First-principles data

Task: estimate the r2SCAN result for Sc<sub>3</sub>Co<sub>2</sub>In<sub>4</sub> (space group P-6).
Answer: energy of formation -0.40 eV per atom

Task: estimate the r2SCAN result for ScZrTi (space group Cmcm).
Answer: energy of formation 0.07 eV per atom

Task: estimate the r2SCAN result for CaAgO<sub>2</sub> (space group C2/m).
Answer: energy of formation -1.74 eV per atom

Q: What does r2SCAN give for Zr<sub>3</sub>AuO (space group Cmcm)?
A: The energy of formation is -1.45 eV per atom.

Q: What does r2SCAN+rVV10 give for C6H12ClNO2 (space group P21)?
A: The energy of formation is -0.43 eV per atom.

Task: estimate the r2SCAN+rVV10 result for plutonium tetrabromide (space group C2/c).
Answer: energy of formation -1.54 eV per atom

Q: What does r2SCAN+rVV10 give for YScC (space group C2/m)?
A: The energy of formation is -0.50 eV per atom.

Task: estimate the r2SCAN result for TiV2Mo (space group P4/mmm).
Answer: energy of formation -0.03 eV per atom